Computed values

α-cristobalite SiO2(101) with 4.9 single silanols per nm², etch step (*CH2)2(*O)SiF + HF(g) → (*CH2)2SiF2 + *OH (HF breaking the Si-O back bond; CH2 in place of two of the site's O neighbours), 1.63 nm² cell; r2SCAN+rVV10 (remark: charges from the smooth valence density); transition-state Bader charge q of the reacting oxygen atom -1.57 e; transition-state Bader charge q of the reacting silicon atom 3.03 e; transition-state Bader charge q of the reacting fluorine atom -0.81 e; transition-state Bader charge q of the reacting hydrogen atom 0.70 e